DFT results

PBEsol predicts that the band of the bend of OH bonded to Si (mixed with the Si-O stretch of OH bonded to Si; one mode per cell) at the reacting site after the step O-H* + Hf(MeCp)2Me(OMe) → O-Hf(MeCp)2Me* + MeOH on hydroxylated (101) face of α-cristobalite SiO₂ with 4.9 OH nm⁻² present as single silanols (in-plane cell area of 1.6 nm²) (remark: not checked against measurements; the product may have lower forms; rough, from few k-points) has an infrared intensity (per cell, summed over both in-plane directions) of 180 km/mol.